We ran r²SCAN+rVV10 on the TaSb$_2$(10$\bar{1}$)/SrGd$_2$O$_4$(001) interface and found that its shortest nearest-neighbour distance across the interface is 1.92 Å and its dipole potential step across the interface is 1.18 eV.
When MoS2 on MoTe2 is calculated with r²SCAN+rVV10 with HSE06 band edges, the conduction-band edge of MoS$_2$ above that of MoTe$_2$ is -0.390 eV.
When the ilmenite-type CaSnO$_3$(0001)/TiO$_2$(101) [P4$_2$/mnm] interface is calculated with r²SCAN+rVV10, the W$_{sep}$ is 0.683 J m⁻², the shortest nearest-neighbour distance across the interface is 2.46 Å and the dipole potential step across the interface is -1.05 eV.
We ran r²SCAN+rVV10 on Pm-3m CoGa(111) on R-3c Al2O3(0001) and found that its shortest nearest-neighbour distance across the interface is 2.03 Å and its dipole potential step across the interface is 0.384 eV.
We ran DFT (r2SCAN) on Mg$_2$HfInB$_4$ (P$\bar{6}$m2) and found that its volume per atom is 12.8 Å^3/atom.
When the KBr(100)/CaCd$_2$Sb$_2$(10$\bar{1}$1) interface is calculated with r²SCAN+rVV10, the W$_{sep}$ is 0.334 J m⁻², the shortest nearest-neighbour distance across the interface is 3.02 Å and the dipole potential step across the interface is -1.26 eV.
We ran r²SCAN+rVV10 with HSE06 band edges on MgB$_4$(101) grown on SiC(110) [F$\bar{4}$3m] and found that its valence-band edge of MgB$_4$ above that of SiC is 1.94 eV and its conduction-band edge of MgB$_4$ above that of SiC is 0.395 eV.
We ran DFT (r2SCAN) on the (111) surface of TaNb6W3 (P21/m) and found that its work function is 3.82 eV.
When the Y$_2$O$_3$(110)–Fe(110) interface is calculated with r²SCAN+rVV10 (remark: this method failed a lab check: a work of adhesion's change between two substrates), the W$_{sep}$ is 1.64 J m⁻², the effective work of adhesion min(W$_{sep}$, 2γ_metal) is 1.64 J m⁻² and the wetting angle is 115 °.
We ran RPBE on the (10-11) surface of MgBe2N2 (P-3m1) and found that its DFT-RPBE adsorption energy E$_{ads}$ of H is 1.77 eV.
When P63/mmc Ti(0001) on 4H SiC(0001)A, fit 3 is calculated with r²SCAN+rVV10 with HSE06 band edges (remark: this method failed a lab check: a barrier's change between two metals on one substrate), the electron barrier height is 1.06 eV and the hole barrier height is 2.08 eV.
We ran r²SCAN+rVV10 with HSE06 band edges on hexagonal MoTe$_2$(0001) grown on BeS(111)B and found that its valence-band edge of MoTe$_2$ above that of BeS is 0.826 eV and its conduction-band edge of MoTe$_2$ above that of BeS is -2.04 eV.
When the MgBr$_2$(0001)/NiPS$_3$(001) interface is calculated with r²SCAN+rVV10, the W$_{sep}$ is 0.203 J m⁻², the shortest nearest-neighbour distance across the interface is 3.63 Å and the dipole potential step across the interface is -0.0239 eV.
We ran r²SCAN+rVV10 with HSE06 band edges on HgCdO$_2$(100) grown on InGaO$_3$(10$\bar{1}$2) and found that its valence-band edge of HgCdO$_2$ above that of InGaO$_3$ is 1.46 eV and its conduction-band edge of HgCdO$_2$ above that of InGaO$_3$ is 0.0175 eV.
We ran r²SCAN+rVV10 on bilayer TaSe$_2$ (remark: this method failed a lab check: work of separation) and found that its work of separation W$_{sep}$ is 0.358 J m⁻².
We ran r²SCAN+rVV10 with HSE06 band edges on I41/amd ThCl4(001) on Ibam SiSe2(010) and found that its valence-band edge of ThCl$_4$ above that of SiSe$_2$ is -1.20 eV and its conduction-band edge of ThCl$_4$ above that of SiSe$_2$ is 1.22 eV.